Calculated properties

amorphous Ta$_2$O$_5$ with 4.7×10¹⁴ OH/cm², MoO2Cl2 adsorbed on a full inhibitor layer of acetylacetone (enol) (bound by Hacac + OH* → C5H7O2* + H2O; 3.1 per nm²), supercell area of 1.27 nm²; HSE06-D3(BJ)//r2SCAN+rVV10 (remark: not checked against measurements; one patch of a glass that a learned potential made; the adsorbed precursor has a lower state, perhaps behind a barrier; the slab has a lower form); molecular ΔE$_{ads}$ (negative for binding) -1.13 eV
bare Ru(0001) surface, bis(acetylacetonato)dicarbonylruthenium adsorbed on a full inhibitor layer of bis(dimethylamino)dimethylsilane (bound by SiMe2(NMe2)2 → SiC6H17N2* + ½ H2; 1.9 per nm²), less one molecule per cell,, supercell area of 1.57 nm²; r2SCAN+rVV10 (remark: not checked against measurements); molecular ΔE$_{ads}$ (negative for binding) -2.63 eV